With SevenNet-l3i5 (machine-learned potential), we obtain for the Bi(Sn) defect in La₂CaSnO₆ (R3̄) (1 out of 4) a substitution energy of 2.72 eV.
With PET-OMAD-S (machine-learned potential), we obtain for Bi substituting for Te in Mg3Ag2Te4 (P-43m) (1 in 16) a substitution energy of 1.97 eV.
Calculations on the C(N) defect (site 2 of 3) in B₄N₃P (Cm) (1 out of 15) with GGA-PBEsol yield a substitution energy of 2.44 eV.
Calculations on the Cl(S) defect in shandite Ni₃Sn₂S₂ (1 out of 8) with GGA-PBEsol yield a substitution energy of 0.60 eV.